First-principles data

Q: What does r2SCAN give for an In atom (bonded to 5 O; 2.46 Å from the defect) at interstitial H (charge -1; as H on metal; nearest metals In at 1.8 Å, In at 2.2 Å, In at 2.5 Å, Ga at 3.0 Å and Ga at 3.2 Å) in amorphous InGaO_x (In/Ga = 1/1) (remark: not checked against measurements; a learned potential made the glass; usually not the lowest form at this charge; without the cell's charged background, about 0.2 eV higher per unit of positive charge; with the core hole its sign may differ)?
A: The initial-state In 1s binding energy relative to the average for indium in the defect-free film is -0.02 eV and the initial-state In 1s core-level binding energy shift relative to the same atom in the defect-free structure is -0.07 eV.

Q: What does r2SCAN-D4//ωB97X-D3(BJ) give for gaseous Ru(OH)2F3?
A: The energy of the quartet relative to the doublet is 1.3 kJ/mol.

Q: What does PBEsol ΔSCF on r2SCAN geometries give for a substitutional Nb impurity at the Zr site paired with an O vacancy in monoclinic zirconia (charge +1, on the O site with 3 Zr at 2.05 to 2.16 Å, atom: Nb with 6 O at 1.90 to 2.31 Å, part of the defect) (remark: such values missed their lab check, which had only other elements)?
A: The Nb 3d BE shift referenced to the niobium-on-zirconium defect with charge +1 is -1.39 eV.

Q: What does DD-r2SCAN + one-dimensional multiphonon theory with HSE06 coupling give for Au on Sn's site in rutile SnO2 (space group P42/mnm) (net spin 1 μB at charge 0 and 2 μB at charge -1) (remark: the spin is unsure; depends on where the coupling is taken; such values missed their lab check badly, and real capture can be far faster)?
A: The electron capture cross section by direct multiphonon emission at 300 K for the defect in charge state 0 is 8.9e-16 cm².

Q: What does optB88-vdW//rev-vdW-DF2 give for SiH₃ on CoSi(100) with mixed Co/Si termination and an iPr-amd precoverage of 1.3 per nm² (1.56 nm² cell, iPr-amd: N,N'-diisopropylacetamidinate) (remark: the same calculation in rev-vdW-DF2 missed its lab check on clean surfaces)?
A: The formation energy w.r.t. SiH₄(g) + H₂(g) is -1.21 eV.

Task: estimate the r2SCAN+rVV10 result for a single Ag adatom at a B step (with a triangular microfacet) of Pd(111) (remark: the slab's magnetism may be an artefact).
Answer: energy at the lower step edge relative to the terrace -0.647 eV

Q: What does HSE06 (partly with r2SCAN force constants) + T-matrix and Boltzmann transport give for a substitutional W impurity at the Ge site in rutile germanium dioxide (defect charge +2, conc. 1E20 cm-3, w/o free-carrier scattering, directional avg.) (remark: the same calculation in r2SCAN missed its lab check on dopants that give free carriers; the defect's scattering is probably a little low)?
A: The drop in κ_lat at T = 300 K is 32 % and the increase in inverse thermal conductivity at 300 K is 9.1 m K/kW.

Task: estimate the r2SCAN on HSE06 geometries result for a substitutional La impurity at the Al site paired with an O self-interstitial in α-alumina (space group R3̄c) (charge +1, spin 1/2, about C1 symmetry, nucleus: La with 11 O at 2.12 to 3.04 Å, part of the defect, 2.56 Å from the atom with the most spin) (remark: the isotropic part lacks core polarization).
Answer: isotropic part of the ¹³⁹La hyperfine tensor -19.9 MHz and anisotropic ¹³⁹La hyperfine coupling constant b (A∥ = a + 2b) -1.66 MHz